Simulation summary

YSF [Pnma, No. 62], -2% equibiaxial strain in (001); r2SCAN+D3(BJ); strain energy Es 6.257 meV atom⁻¹; mean in-plane stress σ∥ (positive = tensile) -2.591 GPa
Sn2Ge3S2Se3 [R3m, No. 160]; DFT-LDA (remark: doubtful: the gap is so narrow that the bands may be crossed or inverted); calculated Eg^dir 0.311 eV
AuIn2 [Fm-3m], +1.5% uniaxial strain along [110], other dimensions held; SOGGA11 (remark: without LO-TO splitting); highest optical phonon frequency at Γ 121 cm⁻¹
Mg3Cd2STe4 [R3m, No. 160]; r²SCAN; volumetric mass density 4.326 g/cc; nearest-neighbor distance averaged over all atoms 2.720 Å; unit-cell edge length a 4.499 Å; lattice constant c 55.19 Å; average Mg-site bond length (4 nearest neighbors) 2.780 Å